First-principles data

formula  space group  case  theory  third-order anharmonic force in classically sampled thermal configurations as a percent of the harmonic force  four-phonon percentage of the total scattering rate of heat-carrying phonons  Wigner coherence term as a percentage of total κL
tetragonal Ba3Mn2O6  I4/mmm  temp. 300 K  r2SCAN+U  18  5  10
La3ONS2  C2/m  at 300 K  r2SCAN  15  7  4